First-principles data

Cs2InBiBr6 [Fm-3m]
functional: DFT (PBEsol)
theoretical smallest direct gap: 0.326 eV

InAl6BN8 [No. 156]
functional: DD-r²SCANH
theoretical smallest direct gap: 3.298 eV

CaZrWO6 [P312]
functional: HSE06 hybrid DFT
theoretical smallest direct gap: 5.168 eV

SrGe2I6 [C2/m], +2% biaxial strain in the (001) plane
functional: evGW0@r²SCAN
theoretical smallest direct gap: 3.593 eV

InGa7Se5S3 [No. 156]
functional: DFT-LDA
theoretical smallest direct gap: 0.882 eV

Bi2O3 [P31c], -2.4% biaxial strain in the (0001) plane
functional: DSH
theoretical smallest direct gap: 2.560 eV
expt.: unstrained Bi2O3 (β, tetragonal, P-421c): band gap = 2.58 eV

Mg2Hg2ZnTe5 [No. 160]
functional: HSE06 hybrid DFT
theoretical smallest direct gap: 0.914 eV

MgCu2SnS4 [No. 111]
functional: evGW@r²SCAN
theoretical smallest direct gap: 0.946 eV
expt.: MgCu2SnS4 (I-42m): band gap = 1.6 eV

Sr4ZnCdSi4O2S12 [No. 81], +3% uniaxial strain along [100]
functional: r2SCAN meta-GGA
theoretical smallest direct gap: 3.746 eV

KAu2P [No. 122]
functional: HSE06 hybrid DFT
remark: doubtful
theoretical smallest direct gap: 1.469 eV
hole mass (harmonic mean over directions): 0.349 m_e

Ba4Sr3MgGe4 [Pm]
functional: DFT (PBEsol)
remark: doubtful: the gap is so narrow that the bands may be crossed or inverted
theoretical smallest direct gap: 0.040 eV

LuBiO4 [No. 88]
functional: BEEF-vdW
theoretical smallest direct gap: 0.685 eV

Sr2CoSbO6 [No. 87]
functional: HSE06 hybrid DFT
remark: not the ground state; doubtful: the run may have ended in a false, metastable or unconverged electronic or spin state
theoretical smallest direct gap: 2.373 eV
largest spin moment on one atom: 0.000 μB

C6H11NSe5 [No. 1], at 8 GPa
functional: TPSSh
theoretical smallest direct gap: 1.903 eV

In7As3Sb4 [No. 146]
functional: r2SCAN meta-GGA
remark: doubtful: the gap is so narrow that the bands may be crossed or inverted
theoretical smallest direct gap: 0.032 eV

LaCdGeI [No. 166], on the lattice of LaZnGeI
functional: HSE06+D3(BJ)
theoretical smallest direct gap: 1.188 eV